Calculated properties

At the DFT (PBEsol) level, GaAlCuO4 (Imma, No. 74) shows a ΔEf of -1.90 eV atom⁻¹. According to HSE06 hybrid DFT, InAl3AsSb3 (Cm, No. 8) has a ΔEf of -0.33 eV atom⁻¹. At the DFT-LDA level, GaAlIn2S4 (I-42m, No. 121) shows a ΔEf of -0.77 eV atom⁻¹. According to DFT (PBEsol), Au4Pd2Sr (I4/mmm, No. 139) has a ΔEf of -0.40 eV atom⁻¹.